Calculated properties

formula  case  functional  remark  ⁷¹Ga quadrupole coupling constant (C_Q) [MHz]  asymmetry parameter η of the electric field gradient tensor
low-density non-crystalline InGaZnO₄ (mass density 4.75 g/cm³)  Ga atom (neighbours O at 1.83, 1.86 and 1.89 Å; H at 1.54 Å; nearest metal Ga at 3.06 Å; 1.54 Å from the defect) at interstitial H (charge -1; as H on metal; nearest metals Ga at 1.5 Å and In at 3.3 Å)  r2SCAN meta-GGA  such values missed their lab check; a learned potential made the glass; usually not the lowest form at this charge  -29.7  0.57